Calculated properties

Within r²SCAN-L, WMo11 (Immm, #71) is found to have a density of states within about 0.4 eV of the Fermi level of 0.631 states/eV per atom.